First-principles data

BaNb2O3(PO4)2 [R-3m, No. 166] was studied in DFT-r2SCAN, where its elastic shear modulus equals 53 GPa and its Young's modulus (Y) equals 131 GPa.
Within r2SCAN+U, CoMnV4O12 [C2, No. 5] is found to have a bulk modulus B0 of 59 GPa.
Within derived from G0W0@HSE06, anti-K2NiF4-type Ca4Sb2O is found to have a band gap increase from HSE06 to G0W0 of 0.64 eV.
Ca4AuGa3 [Pmm2] was studied in DFT-r2SCAN, where its D_calc equals 4.57 g/cm^3, its energy above the convex hull of competing phases equals 25 meV/atom, its atomization energy per atom equals 3.13 eV/atom and its total DOS at the Fermi energy equals 0.60 per eV per atom.